{"formula": "cubic Y2O3", "sg": "Ia-3", "case": "Si_Y-O_i pair, q = -1, 6-fold coordinated Y site, host Y–O bond lengths 2.25–2.33 Å", "xc": "r²SCAN", "Bader charge of Y (one atom 3.8 Å from the defect's centre) [e]": 2.21, "Bader charge of Y (one atom 4.5 Å from the defect's centre) [e]": 2.20, "Bader charge of Y (one atom 4.6 Å from the defect's centre) [e]": 2.20}